1. ordered Sc₃Mg₀.₅Zn₀.₅O in Fm3̄m, No. 225: SevenNet-l3i5 (machine-learned potential) aggregate shear-wave velocity V_S 3.152 km/s, θ_D from the mean sound velocity 406.3 K
2. Ga₂Si₂O₇ in C2/m, No. 12: DFT-PBEsol aggregate shear-wave velocity V_S 3.689 km/s, θ_D from the mean sound velocity 566.0 K
3. Ga5P2AsSb2 in Imm2: DFT-PBEsol aggregate shear-wave velocity V_S 2.795 km/s, θ_D from the mean sound velocity 321.2 K
4. Mn₂Ni₂PdCu in I4/mmm, No. 139: MACE-MPA-0 (machine-learned potential) aggregate shear-wave velocity V_S 2.220 km/s, θ_D from the mean sound velocity 316.2 K
5. FeCo4PtNi6 in Immm: EAM (force field) aggregate shear-wave velocity V_S 2.550 km/s, θ_D from the mean sound velocity 381.1 K
6. V₃Se₃S in Cm, No. 8: MACE-MPA-0 (machine-learned potential) (remark: doubtful: it relaxed to a cell whose proportions differ from the given one's by over 8%) aggregate shear-wave velocity V_S 2.945 km/s, θ_D from the mean sound velocity 371.7 K
7. Ta3NbB4 in Pm-3m: PET-OMat-S (machine-learned potential) aggregate shear-wave velocity V_S 3.580 km/s, θ_D from the mean sound velocity 513.8 K
8. ordered Cd₀.₈Mg₀.₂S₀.₆Te₀.₂Se₀.₂ in Cm, No. 8: SevenNet-0 (machine-learned potential) aggregate shear-wave velocity V_S 1.728 km/s, θ_D from the mean sound velocity 190.4 K
9. ordered SrTe₁.₅Se₁.₅ in Cm, No. 8: PET-OMat-S (machine-learned potential) aggregate shear-wave velocity V_S 1.256 km/s, θ_D from the mean sound velocity 136.2 K
10. Pt₆Al₇InSi in P1, No. 1: MACE-MPA-0 (machine-learned potential) aggregate shear-wave velocity V_S 2.376 km/s, θ_D from the mean sound velocity 311.8 K
11. Zn3CdGe4N8 in P1: SevenNet-0 (machine-learned potential) aggregate shear-wave velocity V_S 3.524 km/s, θ_D from the mean sound velocity 508.5 K
12. ordered Ca₂Pb₃As₃O₁₂Br₀.₅Cl₀.₅ in P3̄, No. 147: DFT-HSE06 aggregate shear-wave velocity V_S 1.840 km/s, θ_D from the mean sound velocity 246.2 K
13. Pt₂FeNi₂Si₂ in C2/m, No. 12: SevenNet-0 (machine-learned potential) aggregate shear-wave velocity V_S 1.676 km/s, θ_D from the mean sound velocity 242.1 K
14. K₂SeSO₈ in P1, No. 1: MACE-MPA-0 (machine-learned potential) aggregate shear-wave velocity V_S 1.743 km/s, θ_D from the mean sound velocity 223.0 K
15. RhCo₄ in R3̄m, No. 166: DFT-PBEsol aggregate shear-wave velocity V_S 3.434 km/s, θ_D from the mean sound velocity 508.7 K
16. BiSb₆As in R3m, No. 160: MACE-MPA-0 (machine-learned potential) aggregate shear-wave velocity V_S 1.377 km/s, θ_D from the mean sound velocity 145.0 K
17. CaPb4S5 in Immm: DFT (LDA) aggregate shear-wave velocity V_S 2.276 km/s, θ_D from the mean sound velocity 258.6 K
18. ordered FeCo₂In₀.₇₅Ga₀.₂₅ in Pm3̄m, No. 221: PET-OMat-S (machine-learned potential) aggregate shear-wave velocity V_S 2.697 km/s, θ_D from the mean sound velocity 383.6 K
19. HfTiCrSi₂ in Cmmm, No. 65: SevenNet-0 (machine-learned potential) (remark: doubtful: it relaxed to a cell whose proportions differ from the given one's by over 8%) aggregate shear-wave velocity V_S 2.878 km/s, θ_D from the mean sound velocity 388.3 K
20. Ti₃Rh₃Pt₃Cu₂Pd in P1̄, No. 2: DFT-r2SCAN aggregate shear-wave velocity V_S 2.950 km/s, θ_D from the mean sound velocity 406.1 K
21. Zn2Sn2PBi2Sb in P1: PET-OMAD-S (machine-learned potential) aggregate shear-wave velocity V_S 1.707 km/s, θ_D from the mean sound velocity 183.6 K
22. ordered CaMgSi₀.₂₅Ge₀.₇₅ in I4mm, No. 107: SevenNet-0 (machine-learned potential) aggregate shear-wave velocity V_S 2.405 km/s, θ_D from the mean sound velocity 279.8 K
23. ordered BaMg₀.₅Zn₀.₅Ge in C2/m, No. 12: SevenNet-0 (machine-learned potential) aggregate shear-wave velocity V_S 1.634 km/s, θ_D from the mean sound velocity 175.6 K
24. HfTi₂Cu₄Si₄ in Imm2, No. 44: PET-OMAD-S (machine-learned potential) aggregate shear-wave velocity V_S 3.224 km/s, θ_D from the mean sound velocity 446.9 K
25. Ir₃Fe₃Ni in Cmcm, No. 63: PET-OMat-S (machine-learned potential) (remark: not the ground state) aggregate shear-wave velocity V_S 2.509 km/s, θ_D from the mean sound velocity 353.7 K
26. Hf₄AgPd₃Cu₄ in I4mm, No. 107: MACE-MPA-0 (machine-learned potential) aggregate shear-wave velocity V_S 2.168 km/s, θ_D from the mean sound velocity 284.1 K
27. Co₅Pt₄ in I4/mmm, No. 139: DFT-PBEsol aggregate shear-wave velocity V_S 2.685 km/s, θ_D from the mean sound velocity 383.1 K
28. In6N2AsPSb2 in Cm: PET-OMAD-S (machine-learned potential) aggregate shear-wave velocity V_S 1.679 km/s, θ_D from the mean sound velocity 193.1 K
29. MgPt₄NiPd₃ in Fmm2, No. 42: EAM (force field) aggregate shear-wave velocity V_S 1.923 km/s, θ_D from the mean sound velocity 262.8 K
30. ordered ScZrSe₀.₅S₂.₅ in Pm, No. 6: DFT-r2SCAN aggregate shear-wave velocity V_S 3.200 km/s, θ_D from the mean sound velocity 372.9 K
31. RhIrPt2 in F222: DFT-r2SCAN aggregate shear-wave velocity V_S 2.600 km/s, θ_D from the mean sound velocity 354.3 K
32. RbKMn2Cl6 in Cmmm: DFT-r2SCAN aggregate shear-wave velocity V_S 2.397 km/s, θ_D from the mean sound velocity 271.4 K